Within GGA-PBEsol, Cd₂HgTe₃ (I4̄m2) ((001) in-plane biaxial strain of -0.8%) (remark: without LO-TO splitting) is found to have a highest phonon wavenumber at q = 0 (without LO–TO splitting) of 150 1/cm.

BN (P6₃/mmc) ((0001) in-plane biaxial strain of +2%) was studied in rVV10, where its unit cell dimension a equals 2.566 angstrom, its mass per unit volume equals 2.154 g/cm^3, its nearest-neighbor distance averaged over all atoms equals 1.482 angstrom, its min. N–1NN distance equals 1.482 angstrom, its largest N–ligand distance in the first coordination shell equals 1.482 angstrom and its out-of-plane strain normal to (0001) equals 0.311 %. In the lab, unstrained BN (hexagonal (h-BN), P63/mmc) shows a = 2.504, c = 6.66 Å. In the lab, unstrained BN (layered, graphite-like, P63/mmc) shows a density of 2.25 g/cm³.

Within GGA-PBEsol, MgY₂Ge₂ (P4/mbm) ((100) in-plane biaxial strain of -1.5%) is found to have a mean atomic volume of 21 Å³/atom.

Within GGA-PBEsol, PbVH8 (Amm2) (remark: not the ground state) is found to have a magnetization M of 0.3 μB per atom.